When CdNi3O6 (space group R3, no. 146) is calculated with DFT-PBE, the maximum local magnetic moment is 1.17 μB, the net magnetization is 0.00 T and the energy by which FM order is favored over the best competing order is -12 meV per magnetic atom. We ran DFT-r2SCAN on Bi2CrCsSn (space group Pm, no. 6) and found that its heat of formation is -0.12 eV/atom. When NiFeVO5 (space group C2/c) is calculated with a study of an altermagnet's splitting in HSE06 (with r²SCAN+U's k-mesh correction) (remark: from a coarse k-mesh), the average altermagnetic spin splitting (HSE06) is 0.075 eV. When Br5Cs2SrTl (space group P21, no. 4) is calculated with DFT-r2SCAN, the atomic volume is 43.6 Å3/atom.